Task: estimate the r2SCAN result for the neutral Ni self-interstitial in CoNi3Si8 (Pmmm) (24-atom cell).
Answer: DOS near EF (about ±0.4 eV) 0.188 states/eV per atom

Q: What does WC give for BaPd2As2 (P4/mmm)?
A: The DOS near EF (about ±0.4 eV) is 0.540 states/eV per atom.